amorphous InGaZnO4, Ga atom (bonded to 5 O; to 4 O without the defect; 3.83 Å from the defect) at an O vacancy (charge +2; the missing O was bonded to 2 Ga and 1 Zn; nearest metals Zn at 1.8 Å, Ga at 2.2 Å, Ga at 2.3 Å, Zn at 2.9 Å and Zn at 3.4 Å); HSE06 on r²SCAN geometries (remark: such values missed their lab check; a learned potential made the glass; the sign means little, as η is near 1); quadrupole coupling C_Q of ⁷¹Ga: 17.4 MHz